Within HSE06 on r2SCAN geometries, an O atom (bonded to 1 In, 1 Ga and 2 Zn; to 1 Ga and 2 Zn without the defect; 3.66 Å from the defect) at an O vacancy holding one H (charge +1; as H on metal; the missing O was bonded to 1 In, 2 Ga and 1 Zn; nearest metals Ga at 1.7 Å, In at 2.5 Å, Ga at 2.6 Å, Zn at 2.7 Å and Ga at 3.4 Å) in a-InGaZnO4 (low density, 5.53 g/cc) (remark: such values missed their lab check; a learned potential made the glass) is found to have a ¹⁷O QCC (C_Q) of 5.37 MHz. Within HSE06 on r2SCAN geometries, an O atom (bonded to 2 Ga and 2 Zn; 3.04 Å from the defect) at an O vacancy (charge 0; the missing O was bonded to 2 Ga and 2 Zn; nearest metals Ga at 1.6 Å, Ga at 1.7 Å, Zn at 2.6 Å, Zn at 2.8 Å and Zn at 3.3 Å) in amorphous Ga-Zn oxide (Ga:Zn = 1:2) (remark: such values missed their lab check; a learned potential made the glass; includes a lasting rearrangement of the glass) is found to have a ¹⁷O QCC (C_Q) of -2.72 MHz. Within HSE06 on r2SCAN geometries, an O atom (bonded to 1 In, 2 Ga and 1 Zn; to 2 In and 2 Ga without the defect; 3.39 Å from the defect) at an O vacancy (charge +2; the missing O was bonded to 1 In, 1 Ga and 1 Zn; nearest metals Zn at 2.4 Å, In at 2.5 Å, Ga at 2.8 Å, Zn at 3.1 Å and Zn at 3.3 Å) in amorphous mixed oxide of indium, gallium and zinc in the atomic proportions 1:3:2 (remark: such values missed their lab check; a learned potential made the glass) is found to have a ¹⁷O QCC (C_Q) of 2.99 MHz. Within LAK on r2SCAN geometries, an O atom (bonded to 2 Ga and 1 Zn; 3.00 Å from the defect) at an O vacancy (charge 0; the missing O was bonded to 2 In and 1 Ga; nearest metals Ga at 1.6 Å, In at 1.7 Å, In at 2.2 Å, Zn at 3.8 Å and In at 3.9 Å) in amorphous In-Ga-Zn oxide (In:Ga:Zn = 2:1:1) (remark: such values missed their lab check; a learned potential made the glass; the sign means little, as η is near 1) is found to have a ¹⁷O QCC (C_Q) of 4.45 MHz. Within r2SCAN, an O atom (bonded to 1 In and 3 Zn at 1.98 to 2.10 Å) in amorphous mixed oxide of indium, gallium and zinc in the atomic proportions 1:1:2 (quenched, defect-free, sample ID 2) (remark: such values missed their lab check; a learned potential made the glass) is found to have a ¹⁷O QCC (C_Q) of 4.08 MHz and a ηQ of 0.80. Within r2SCAN, an O atom (bonded to 1 In and 2 Ga at 1.84 to 2.10 Å) in a-InGaO (In:Ga = 1:1) (quenched, defect-free, sample ID 4) (remark: such values missed their lab check; a learned potential made the glass) is found to have a ¹⁷O QCC (C_Q) of 5.44 MHz and a ηQ of 0.30. Within r2SCAN with semicore states, an O atom (bonded to 3 In and 1 Zn at 2.03 to 2.24 Å) in amorphous In-Zn oxide (In:Zn = 2:1) (defect-free, quenched sample 2) (remark: such values missed their lab check; a learned potential made the glass) is found to have a ¹⁷O QCC (C_Q) of -1.87 MHz. Within LAK on r2SCAN geometries, an O atom (bonded to 3 In and 1 Ga; 2.70 Å from the defect) at an O vacancy holding one H (charge -1; as H on metal; the missing O was bonded to 3 In and 1 Ga; nearest metals Ga at 1.6 Å, In at 2.3 Å, In at 2.6 Å, In at 3.0 Å and In at 3.6 Å) in a-InGaO (In:Ga = 3:1) (remark: such values missed their lab check; a learned potential made the glass; it may ionize in a larger cell; metals trap two of the electrons, and in HSE06 such forms are almost never as stable as charge +1) is found to have a ¹⁷O QCC (C_Q) of 3.05 MHz. An O atom (bonded to 1 In, 2 Ga and 1 Zn at 1.88 to 2.41 Å) in amorphous mixed oxide of indium, gallium and zinc in the atomic proportions 1:4:1 (quenched, defect-free, sample ID 1) was studied in HSE06 on r2SCAN geometries (remark: such values missed their lab check; a learned potential made the glass), where its ¹⁷O QCC (C_Q) equals -3.67 MHz. An O atom (bonded to 2 In, 1 Ga and 1 Zn; 3.85 Å from the defect) at interstitial H (charge +1; as a hydroxyl; nearest metals Zn at 2.5 Å, Zn at 2.5 Å, Zn at 2.5 Å, Ga at 3.2 Å and Ga at 3.2 Å) in amorphous In-Ga-Zn oxide (In:Ga:Zn = 1:2:1) was studied in HSE06 on r2SCAN geometries (remark: such values missed their lab check; a learned potential made the glass; the sign means little, as η is near 1), where its ¹⁷O QCC (C_Q) equals 1.93 MHz. An O atom (bonded to 2 In and 1 Zn; 3.37 Å from the defect) at an O vacancy (charge 0; the missing O was bonded to 3 In; nearest metals In at 1.8 Å, In at 1.9 Å, In at 2.5 Å, In at 3.2 Å and Zn at 3.5 Å) in amorphous mixed oxide of indium, gallium and zinc in the atomic proportions 2:1:2 was studied in LAK on r2SCAN geometries (remark: such values missed their lab check; a learned potential made the glass), where its ¹⁷O QCC (C_Q) equals -2.88 MHz. An O atom (bonded to 3 In and 1 Ga; 2.94 Å from the defect) at an O vacancy (charge 0; the missing O was bonded to 3 In and 1 Zn; nearest metals In at 1.7 Å, In at 2.1 Å, Zn at 2.3 Å, In at 2.4 Å and Zn at 3.3 Å) in amorphous mixed oxide of indium, gallium and zinc in the atomic proportions 4:1:1 was studied in LAK on r2SCAN geometries (remark: such values missed their lab check; a learned potential made the glass; it may ionize in a larger cell), where its ¹⁷O QCC (C_Q) equals -2.76 MHz. Within LAK on r2SCAN geometries, an O atom (bonded to 1 In, 1 Ga and 1 Zn; 3.68 Å from the defect) at an O vacancy (charge +2; the missing O was bonded to 2 In and 2 Zn; nearest metals Zn at 2.3 Å, In at 2.5 Å, Zn at 2.6 Å, In at 3.1 Å and In at 3.3 Å) in amorphous mixed oxide of indium, gallium and zinc in the atomic proportions 4:2:3 (remark: such values missed their lab check; a learned potential made the glass) is found to have a ¹⁷O QCC (C_Q) of 4.53 MHz. An O atom (bonded to 1 In, 1 Ga and 2 Zn; 3.00 Å from the defect) at an O vacancy (charge 0; the missing O was bonded to 1 In, 2 Ga and 1 Zn; nearest metals Ga at 1.6 Å, Ga at 1.7 Å, Zn at 1.8 Å, In at 2.8 Å and Ga at 3.2 Å) in amorphous mixed oxide of indium, gallium and zinc in the atomic proportions 1:3:6 was studied in LAK on r2SCAN geometries (remark: such values missed their lab check; a learned potential made the glass), where its ¹⁷O QCC (C_Q) equals 1.44 MHz. Within r2SCAN, an O atom (bonded to 4 Ga at 1.86 to 2.23 Å) in amorphous Ga2O3 (a-Ga2O3) (quenched, defect-free, sample ID 1) (remark: such values missed their lab check; a learned potential made the glass) is found to have a ¹⁷O QCC (C_Q) of 4.77 MHz and a ηQ of 0.87. An O atom (bonded to 3 In and 1 Zn; 3.72 Å from the defect) at interstitial H (charge +1; as a hydroxyl; nearest metals Zn at 2.5 Å, In at 2.6 Å, In at 2.6 Å, Zn at 2.6 Å and Zn at 2.9 Å) in a-InZnO (In:Zn = 1:1) was studied in r2SCAN (remark: such values missed their lab check; a learned potential made the glass; includes a lasting rearrangement of the glass), where its ¹⁷O QCC (C_Q) equals 2.18 MHz and its ηQ equals 0.87. Within HSE06 on r2SCAN geometries, an O atom (bonded to 3 In and 1 Ga; 3.16 Å from the defect) at interstitial H (charge -1; as H on metal; nearest metals Ga at 1.6 Å, In at 2.2 Å, Zn at 2.5 Å, In at 3.4 Å and Ga at 3.5 Å) in amorphous mixed oxide of indium, gallium and zinc in the atomic proportions 1:1:4 (remark: such values missed their lab check; a learned potential made the glass; usually not the lowest form at this charge; includes a lasting rearrangement of the glass) is found to have a ¹⁷O QCC (C_Q) of 2.11 MHz. An O atom (bonded to 1 In and 3 Ga; 3.90 Å from the defect) at interstitial H (charge -1; as a hydroxyl; nearest metals Zn at 2.5 Å, In at 2.7 Å, In at 2.8 Å, Ga at 2.9 Å and Zn at 2.9 Å) in amorphous mixed oxide of indium, gallium and zinc in the atomic proportions 2:2:1 was studied in HSE06 on r2SCAN geometries (remark: such values missed their lab check; a learned potential made the glass; it may ionize in a larger cell; metals trap two of the electrons, and in HSE06 such forms are almost never as stable as charge +1; includes a lasting rearrangement of the glass), where its ¹⁷O QCC (C_Q) equals 2.27 MHz. Within r2SCAN, an O atom (bonded to 2 In and 2 Zn at 1.92 to 2.41 Å) in a-InZnO (In:Zn = 1:2) (quenched, defect-free, sample ID 2) (remark: such values missed their lab check; a learned potential made the glass) is found to have a ¹⁷O QCC (C_Q) of 3.36 MHz and a ηQ of 0.18. Within LAK on r2SCAN geometries, an O atom (bonded to 2 In and 2 Zn; to 3 In and 1 Zn without the defect; 3.31 Å from the defect) at an O vacancy holding one H (charge +1; as H on metal; the missing O was bonded to 4 In and 1 Zn; nearest metals Zn at 1.9 Å, In at 2.4 Å, In at 2.6 Å, In at 2.8 Å and In at 2.8 Å) in a-InZnO (In:Zn = 5:1) (remark: such values missed their lab check; a learned potential made the glass) is found to have a ¹⁷O QCC (C_Q) of -2.01 MHz. An O atom (bonded to 1 Ga and 3 Zn; 3.48 Å from the defect) at an O vacancy holding two H (charge +2; as one H on metal and a hydroxyl; the missing O was bonded to 2 Ga and 1 Zn; nearest metals Ga at 1.4 Å, Zn at 1.9 Å, Ga at 2.3 Å, Zn at 3.6 Å and Zn at 3.6 Å) in amorphous Ga-Zn oxide (Ga:Zn = 1:5) was studied in HSE06 on r2SCAN geometries (remark: such values missed their lab check; a learned potential made the glass; includes a lasting rearrangement of the glass), where its ¹⁷O QCC (C_Q) equals -3.61 MHz.